{"formula": "TiSi2O6", "sg": "#5", "xc": "DFT (PBE)", "formation enthalpy [eV/atom]": -2.88}
{"formula": "LiIr2Sn", "sg": "#225", "xc": "optB88-vdW", "formation enthalpy [eV/atom]": -0.30}
{"formula": "Si7C", "sg": "#8", "xc": "DFT (PBEsol)", "formation enthalpy [eV/atom]": 0.20}
{"formula": "TaPtSe2Te2", "sg": "#156", "xc": "r2SCAN meta-GGA", "remark": "doubtful: it includes the strain energy of another functional's geometry", "formation enthalpy [eV/atom]": -0.50}
{"formula": "ScCa2TaO6", "sg": "#25", "xc": "DFT (PBEsol)", "formation enthalpy [eV/atom]": -3.17}
{"formula": "GaAl2BN4", "sg": "#156", "xc": "PET-OMAD-S (machine-learned potential)", "formation enthalpy [eV/atom]": -0.98}
{"formula": "Sn2GeSiO8", "sg": "#65", "xc": "MACE-MPA-0 (machine-learned potential)", "formation enthalpy [eV/atom]": -1.97}
{"formula": "RbKO8Br2", "sg": "R3m", "xc": "DFT-LDA", "formation enthalpy [eV/atom]": -0.61}
{"formula": "LiAlSn2O6", "sg": "Pmm2", "xc": "DFT (PBEsol)", "remark": "doubtful: it includes the strain energy of another functional's geometry", "formation enthalpy [eV/atom]": -1.85}
{"formula": "MgZn2CdO4", "sg": "#6", "xc": "MS2", "remark": "doubtful: it includes the strain energy of another functional's geometry", "formation enthalpy [eV/atom]": -1.57}
{"formula": "SnSi4C", "sg": "P3m1", "xc": "rev-vdW-DF2", "remark": "doubtful: it includes the strain energy of another functional's geometry", "formation enthalpy [eV/atom]": 0.46}
{"formula": "Co2GeSi", "sg": "P4/mmm", "xc": "SevenNet-l3i5 (machine-learned potential)", "remark": "doubtful: it relaxed to a cell whose proportions differ from the given one's by over 8%", "formation enthalpy [eV/atom]": -0.26}
{"formula": "Cs2Pb2BrCl5", "sg": "I4/mmm", "xc": "SevenNet-0 (machine-learned potential)", "formation enthalpy [eV/atom]": -1.57}
{"formula": "LaLuAl2O6", "sg": "#121", "xc": "TPSS", "remark": "doubtful: it includes the strain energy of another functional's geometry", "formation enthalpy [eV/atom]": -3.41}
{"formula": "lithium scandium oxide (LiScO2)", "sg": "#141", "xc": "DFT (PBEsol)", "formation enthalpy [eV/atom]": -3.10}
{"formula": "SrFCl", "sg": "#194", "xc": "DFT (PBEsol)", "formation enthalpy [eV/atom]": -3.25}